* tetragonal AsNbO<sub>4</sub> (#88): r2SCAN+rVV10 directionally averaged hole effective mass (harmonic mean) 0.979 m_e
* monoclinic LuTaS<sub>4</sub> (#15): DFT (PBEsol) V/N 20 Å³ per atom
* MoNi6Zn (P4/mmm): DFT (PBEsol) minimum optical phonon frequency ω<sub>min</sub> at the Γ point (imaginary modes negative) 147.2 cm⁻¹
* rhombohedral Pb<sub>2</sub>MgSnTe<sub>4</sub> (#160), -1% biaxial strain in the (11-20) plane: DFT (r2SCAN) ΔE vs. the undeformed cell 1.654 meV per atom, mean biaxial stress (tension positive) -0.828 GPa